DFT (PBEsol) run on GeSc2Se2Te2 (space group Imm2), (100) surface, 8.4 Å film finished: CBM depth below vacuum = 4.14 eV
DFT (PBE) run on BaSrTi2O6 (space group #6), neutral Vac_O (site 1 of 4), 30-atom supercell, elemental reference states (remark: doubtful: it includes the strain energy of another functional's geometry) finished: formation energy E_f = 5.23 eV
DFT (r2SCAN) run on ZrNb2CN2 (space group C2/m), Sc substituting for Zr, 1 in 5 finished: substitution energy E_sub = -0.58 eV
DFT (r2SCAN) run on TaMo (space group #65), W_Ta, substituted fraction x = 1/16 finished: near-Fermi-level density of states (DOS, window half-width ≈ 0.4 eV) = 0.640 states/eV per atom